phosphosilicate glass with one P to eight Si (modelled as Si32P4O74), reaction P-O + H2 → P-H + H-O of one molecule with one P-O bond, at one 1.59 Å bond picked as typical, with the attacked P bonded to 4 O, and the leaving O to 2 P at an angle of 133° to the bond, in the product | r2SCAN+rVV10 (remark: the glass is a bond-switching model) | net Bader charge of the phosphorus atom under attack: 3.50 e | Bader charge on the leaving O atom: -1.45 e | Bader charge of the molecule's attacking hydrogen: -0.48 e | Bader charge on the transferred H atom: 0.68 e
borophosphosilicate glass (Si₂₈B₆P₄O₇₅, B:P:Si = 3:2:14), reaction P=O + H2O → P(OH)-OH of one molecule with one P=O bond, at one 1.45 Å bond picked as typical, with the attacked P bonded to O at 1.45, O at 1.56, O at 1.57 and O at 1.61 Å, and the double bond's O to 1 P, at the transition state | r2SCAN+rVV10 (remark: the glass is a bond-switching model) | net Bader charge of the phosphorus atom under attack: 3.70 e | AIM charge on the O of the double bond: -1.41 e | Bader charge on the O atom of the molecule: -1.27 e | Bader charge on the transferred H atom: 0.64 e